Calculated properties

Formula & Symmetry & System & Theory & Result \\
\hline
Sc3Rh2In3 & P-62m, #189 & - & OFR2 & density of states within about 0.4 eV of the Fermi level 0.621 states/eV per atom \\
ordered PtS0.5Te1.5 & C2/m, #12 & free-standing 2D crystal, 2 monolayers & HSE06+D3(BJ) & ionization potential 4.77 eV \\